PBEsol gives Sc₂Te₃ [C2/c, no. 15] (pressurized to 4 GPa) a frequency of the lowest Γ-point optical mode (negative values denote imaginary frequencies) of 43.01 cm⁻¹.

PET-MAD-S 1.6 (machine-learned potential) gives RuGe₂ [C2/m, no. 12] (under uniaxial strain of +0.5% in the [100] direction) a frequency of the lowest Γ-point optical mode (negative values denote imaginary frequencies) of 103.8 cm⁻¹.

HSE12s gives MoRuHg [I4mm, no. 107] a frequency of the lowest Γ-point optical mode (negative values denote imaginary frequencies) of 77.42 cm⁻¹.

PBEsol gives HgP₂ [I4₁22, no. 98] a frequency of the lowest Γ-point optical mode (negative values denote imaginary frequencies) of 23.88 cm⁻¹.

LDA gives Au₂BrI [P4̄2₁m, no. 113] (pressurized to 0.5 GPa) a frequency of the lowest Γ-point optical mode (negative values denote imaginary frequencies) of 11.28 cm⁻¹.

r2SCAN predicts that In2ZnSiN4 [Pm] has a frequency of the lowest Γ-point optical mode (negative values denote imaginary frequencies) of 84.86 cm⁻¹.

PBEsol predicts that YK₂BiSeS₃ [Pm, no. 6] (cell parameters taken from YTl₂BiSeS₃) has a frequency of the lowest Γ-point optical mode (negative values denote imaginary frequencies) of 54.63 cm⁻¹, an orientationally averaged electronic relative permittivity ε_r,∞ of 6.313 and a zero-frequency electronic refractive index (directional average) of 2.513.

r2SCAN predicts that Mg₂ScPt₃ [P4/mmm, no. 123] has a frequency of the lowest Γ-point optical mode (negative values denote imaginary frequencies) of 82.12 cm⁻¹.

r2SCAN gives Hf₈CuRuRh₂ [I4/mmm, no. 139] a frequency of the lowest Γ-point optical mode (negative values denote imaginary frequencies) of 54.59 cm⁻¹.

r2SCAN predicts that FrAuS [Cmcm, no. 63] has a frequency of the lowest Γ-point optical mode (negative values denote imaginary frequencies) of 24.46 cm⁻¹, an orientationally averaged electronic relative permittivity ε_r,∞ of 4.151 and a zero-frequency electronic refractive index (directional average) of 2.037.

HSE06 gives HfZr₂C₃ [P3m1, no. 156] a frequency of the lowest Γ-point optical mode (negative values denote imaginary frequencies) of 77.04 cm⁻¹.

LDA+SOC gives IrRhCdPb [F4̄3m, no. 216] a frequency of the lowest Γ-point optical mode (negative values denote imaginary frequencies) of 108.7 cm⁻¹.

vdW-DF2 predicts that TiAl3-type Pd3In [I4/mmm] (at 7.5 GPa) has a frequency of the lowest Γ-point optical mode (negative values denote imaginary frequencies) of 123.3 cm⁻¹.

r2SCAN gives MgAs₂ [P2₁/m, no. 11] a frequency of the lowest Γ-point optical mode (negative values denote imaginary frequencies) of 23.15 cm⁻¹.

PET-OMat-S (machine-learned potential) predicts that TaFeIr₂ [I4̄m2, no. 119] (remark: not the ground state) has a frequency of the lowest Γ-point optical mode (negative values denote imaginary frequencies) of 107.9 cm⁻¹.

PBEsol predicts that BaSrCu2As2 [P-3m1] has a frequency of the lowest Γ-point optical mode (negative values denote imaginary frequencies) of 78.01 cm⁻¹.

PBEsol predicts that Sn₂Pb₂SSe₃ [R3m, no. 160] has a frequency of the lowest Γ-point optical mode (negative values denote imaginary frequencies) of 35.42 cm⁻¹.

PBEsol gives TaPt₅ [C2/m, no. 12] (-3% equibiaxial strain in (001)) a frequency of the lowest Γ-point optical mode (negative values denote imaginary frequencies) of 108.1 cm⁻¹.

PBEsol gives Al₃NPAs [Imm2, no. 44] (pressurized to 10 GPa) a frequency of the lowest Γ-point optical mode (negative values denote imaginary frequencies) of 76.52 cm⁻¹, a mean phonon thermal conductivity κ_ph at a temperature of 300 K of 15.37 W/m-K and a directionally averaged lattice thermal conductivity at 300 K without isotope scattering of 15.37 W/m-K.

rVV10 gives TaS₂ [R3̄m, no. 166] (+2.25% shear, axes [112̄0] and [11̄00]) a frequency of the lowest Γ-point optical mode (negative values denote imaginary frequencies) of 203.0 cm⁻¹.

PBEsol predicts that K2SrZn2S4 [C2/m] has a frequency of the lowest Γ-point optical mode (negative values denote imaginary frequencies) of 57.03 cm⁻¹, an orientationally averaged electronic relative permittivity ε_r,∞ of 4.403 and a zero-frequency electronic refractive index (directional average) of 2.098.

r2SCAN+D3(BJ)-ATM predicts that Sr₂ScSbO₆ [R3̄, no. 148] has a frequency of the lowest Γ-point optical mode (negative values denote imaginary frequencies) of 15.23 cm⁻¹, an orientationally averaged electronic relative permittivity ε_r,∞ of 3.891, a zero-frequency electronic refractive index (directional average) of 1.973 and a n_e − n_o of -0.017.

CAM-B3LYP gives RbScO₂ [P6₃/mmc, no. 194] (uniaxial ε_[11̄00] = +2%, ε_⊥ = 0) a frequency of the lowest Γ-point optical mode (negative values denote imaginary frequencies) of 66.47 cm⁻¹.

r2SCAN predicts that BeZn4S3Se2 [R3m] has a frequency of the lowest Γ-point optical mode (negative values denote imaginary frequencies) of 44.53 cm⁻¹, an orientationally averaged electronic relative permittivity ε_r,∞ of 5.684, a zero-frequency electronic refractive index (directional average) of 2.384 and a n_e − n_o of 0.015.

r2SCAN gives Cd4Zn2SeS3Te2 [C2] a frequency of the lowest Γ-point optical mode (negative values denote imaginary frequencies) of 36.43 cm⁻¹.

r2SCAN predicts that MgZnSSe [R3m] (at 0.5 GPa) has a frequency of the lowest Γ-point optical mode (negative values denote imaginary frequencies) of 41.48 cm⁻¹, an orientationally averaged electronic relative permittivity ε_r,∞ of 4.918, a zero-frequency electronic refractive index (directional average) of 2.218 and a n_e − n_o of -0.042.

PBEsol predicts that Cu₂CdGeSe₃Te [Cm, no. 8] has a frequency of the lowest Γ-point optical mode (negative values denote imaginary frequencies) of 43.35 cm⁻¹.

r2SCAN predicts that Ca₂NiPtGa [Imm2, no. 44] has a frequency of the lowest Γ-point optical mode (negative values denote imaginary frequencies) of 101.4 cm⁻¹.

rVV10 predicts that NbPt₃S₈ [P3̄m1, no. 164] (cell parameters taken from NbSn₃S₈) has a frequency of the lowest Γ-point optical mode (negative values denote imaginary frequencies) of -80.69 cm⁻¹.

PBEsol gives Bi₂Si₂O₇ [C2/m, no. 12] (pressurized to 3 GPa) a frequency of the lowest Γ-point optical mode (negative values denote imaginary frequencies) of 58.08 cm⁻¹, an orientationally averaged electronic relative permittivity ε_r,∞ of 4.321 and a zero-frequency electronic refractive index (directional average) of 2.079.

PET-OMat-S (machine-learned potential) predicts that AlNiCu₂ [Pmm2, no. 25] has a frequency of the lowest Γ-point optical mode (negative values denote imaginary frequencies) of 149.1 cm⁻¹.

PBEsol predicts that In2BiSbSe4 [P2/m] (+1.6% biaxial strain in the (001) plane, other dimensions held) has a frequency of the lowest Γ-point optical mode (negative values denote imaginary frequencies) of 17.70 cm⁻¹.